At the DFT-HSE06 level, CuHg$_2$GaTe$_3$S [Cm] ((001)-plane biaxial strain: +3.6%) shows a computed direct band gap of 0.715 eV, a strain energy per atom of 11.17 meV atom⁻¹ and a mean in-plane stress σ$_∥$ (positive = tensile) of 1.635 GPa.

At the DFT-PBEsol level, SrYInSnO$_6$ [R3] shows an elastic constant C$_{33}$ of 178.7 GPa, an elastic constant C$_{44}$ of 51.74 GPa, a ν (Hill average) of 0.324, a longitudinal sound velocity v$_l$ (polycrystalline) of 5.932 km/s, an isotropic aggregate V$_S$ of 3.030 km/s and a Debye temperature from elastic constants of 419.0 K.

At the DFT-r2SCAN level, Si$_3$CSn$_2$ [Imm2] ((100) plane strained biaxially by +1.5%, remaining dimensions unchanged) (remark: without LO-TO splitting) shows a highest-frequency Γ mode without LO–TO splitting of 504 cm^-1.

At the SevenNet-0 (machine-learned potential) level, Sr$_6$Ag$_3$AlSn$_2$ [C2] (-1% [001] uniaxial strain) shows a min. optical phonon freq. at Γ (imag. as negative) of 45.42 cm^-1.